| Crystal | Symmetry | System | Method | Remark | Result |
|---|---|---|---|---|---|
| SbSnTi$_2$Zr$_2$ | I4mm | - | WC | - | density of states within about 0.2 eV of the Fermi level 0.863 states/eV per atom |
| Li$_2$NaRh$_3$Sn$_3$Zr$_3$ | Imm2 | - | PBEsol | - | energy of formation -0.68 eV/atom |
| ordered Mg$_{0.75}$Hg$_{0.25}$O | P-6m2 | - | AM05 | without LO-TO splitting | top optical phonon 571 cm-1 |
| ordered Rb$_2$S$_{0.5}$Se$_{0.5}$ | P4/mmm | ε$_{biax}$ = +0.5% in the (001) plane | GAM | - | volume 43.1 Å³/atom |
| 3R-MoS2 | R3m | -2.4% biaxial strain in the (0001) plane | HSE06+D3(BJ) | - | calculated smallest direct gap 2.554 eV |
| Re$_2$S$_2$SeTe | Imm2 | - | rev-vdW-DF2 | - | density of states within about 0.4 eV of the Fermi level 0.157 states/eV per atom; highest zone-centre vibration of the computed cell 449.3 cm⁻¹; energy of mixing from ReSTe and ReSSe in the F-43m structure 7.67 meV/atom |
| InScSr | P4/nmm | - | PBEsol | - | density of states within about 0.2 eV of the Fermi level 0.698 states/eV per atom; shear modulus (Hill average) 17.77 GPa; Young's modulus (Hill average) 45.84 GPa; elastic constant C11 58.74 GPa; elastic constant C12 16.71 GPa; elastic constant C13 30.85 GPa |
| ordered CdSe$_{0.25}$Te$_{0.75}$ | P3m1 | - | mTASK | - | calculated band gap 1.74 eV |
| InRb$_2$S$_4$Sc | P2/m | - | r2SCAN | - | lowest optical phonon at the zone centre (negative if imaginary) 62.33 cm⁻¹; mean electronic relative permittivity 5.160; long-wavelength refractive index (mean over directions) 2.272 |
| silver cyanide | P6mm | - | evGW0@r2SCAN | - | calculated band gap 2.93 eV |
| Br$_2$HK | R-3m | - | PBEsol | doubtful: two programs disagree under PBEsol | transverse speed of sound in a polycrystal 0.818 km/s; elastic Debye temperature 83.89 K |
| AgZr$_4$ | I4/mmm | - | r2SCAN | - | phonon-limited resistivity at 300 K 59.1 μΩ cm |